{"compound": "CaLaScO4", "space_group": "I4mm", "method": "DFT (PBEsol)", "formation energy [eV per atom]": -2.8}
{"compound": "PbSiBi2", "space_group": "R3m", "method": "PBE+D3(BJ)", "formation energy [eV per atom]": 0.3}
{"compound": "HfTi", "space_group": "R-3m", "method": "PET-OMAD-S (machine-learned potential)", "formation energy [eV per atom]": 0.1}
{"compound": "BiSbSe3", "space_group": "C2", "method": "DFT (PBE)", "formation energy [eV per atom]": -0.2}
{"compound": "Ga4C", "space_group": "P-43m", "method": "PBEsol+D3(BJ)", "formation energy [eV per atom]": 0.5}
{"compound": "Ba2AgO6I", "space_group": "Fm-3m", "method": "r2SCAN meta-GGA", "remark": "doubtful: it includes the strain energy of another functional's geometry", "formation energy [eV per atom]": -1.7}
{"compound": "GeSnO4", "space_group": "Cmmm", "method": "DFT (PBE)", "formation energy [eV per atom]": -1.6}
{"compound": "PbVNSb", "space_group": "P3m1", "method": "PET-OMat-S (machine-learned potential)", "formation energy [eV per atom]": -0.2}